DFT results

| Crystal | Symmetry | System | Theory | Remark | Result |
|---|---|---|---|---|---|
| half-Heusler TmNiSb | - | - | r²SCAN + spin-orbit coupling | The undoped crystal's own electrons and holes change the coefficient by 10 μV/K or more up to 10¹⁹ per cm³ at 600 K and up to 10²⁰ at 900 K, and the second set's often at heavier doping and lower temperature too. Those values hang on the gap, and on giving electrons and holes the same relaxation time. In the DFT code and without spin-orbit coupling, HSE06 gives these bands a gap of 0.41 eV | undoped carriers of each sign (300 K) 4.5e+16 per cm³; undoped carriers of each sign (600 K) 3.9e+18 per cm³; undoped carriers of each sign (900 K) 2.2e+19 per cm³ |
| Mg3PtAu2 | P4/mmm, No. 123 | - | DFT-r2SCAN | - | plasma energy 7.7 eV; root mean square Fermi speed 1.16 ×10⁶ m/s; states of both spins at Fermi level 0.28 per eV per atom; electron phonon coupling lambda 0.33; transport electron phonon coupling 0.37; phonon energy below which half of the transport coupling lies 7.3 meV |
| NbP2 | C2/m | - | r²SCAN + spin-orbit coupling | The undoped crystal's own electrons and holes change the coefficient by 10 μV/K or more up to 10²⁰ per cm³ at 300 K, up to 10²¹ at 600 K and up to 10²¹ at 900 K, and the second set's often at heavier doping and lower temperature too. Those values, of which some even have their sign reversed, hang on the overlap, and on giving electrons and holes the same relaxation time. r2SCAN can close a real gap. HSE06 gives these bands no gap | undoped Seebeck coefficient (300 K) 26 μV/K; undoped Seebeck coefficient (600 K) 14 μV/K; undoped Seebeck coefficient (900 K) -3 μV/K |
| D019 WIr3 | - | at 600 K | DFT-r2SCAN | - | cubic forces at classical thermal displacements percent of harmonic 18; four phonon percent of heat carrying phonons scattering 29; tunnelling percent of conductivity 3 |